First-principles data

Hf1 Pb1 S3 [Pnma] (at 300 K) was studied in r²SCAN+rVV10, where its wavenumber below which modes carry 50% of the heat in a polycrystal with 100 nm grains equals 50 cm⁻¹ and its wavenumber below which modes carry 90% of the heat in a polycrystal with 100 nm grains equals 129 cm⁻¹.

As2 Mg1 O8 Zn2 [P2₁/c] (at 600 K) was studied in r²SCAN, where its wavenumber below which modes carry 50% of the heat in a polycrystal with 100 nm grains equals 56 cm⁻¹ and its wavenumber below which modes carry 90% of the heat in a polycrystal with 100 nm grains equals 286 cm⁻¹.

As1 Sb1 Sn1 Sr2 [P2₁/m] (at 600 K) was studied in r²SCAN+rVV10, where its wavenumber below which modes carry 50% of the heat in a polycrystal with 100 nm grains equals 38 cm⁻¹ and its wavenumber below which modes carry 90% of the heat in a polycrystal with 100 nm grains equals 86 cm⁻¹.

Within r²SCAN, double perovskite Ba₂ScNbO₆ (at 600 K) is found to have a wavenumber below which modes carry 50% of the heat in a polycrystal with 100 nm grains of 126 cm⁻¹ and a wavenumber below which modes carry 90% of the heat in a polycrystal with 100 nm grains of 315 cm⁻¹.